With r²SCAN+U+rVV10, we obtain for manganese(III) hydroxide (space group P1) a maximum local moment m_max of 4.07 μB and a magnetic polarization J of 0.90 T.
Calculations on potassium molybdate (space group Fd-3m) with r2SCAN yield a density of 3.24 g/cm^3, an energy above the convex hull of competing phases of 40 meV atom⁻¹ and a cohesive energy (E_coh) of 4.91 eV atom⁻¹. Experimentally, K2MoO4 (monoclinic, C2/m) has a density of 3.105 g/cm³ (X-ray powder diffraction).
Calculations on MnFeBO4 (space group Pnma) with r2SCAN yield a formation energy of -2.08 eV atom⁻¹.
With r²SCAN+U, we obtain for Ba3Co3O8 (space group C2/c) a formation energy of -1.99 eV atom⁻¹.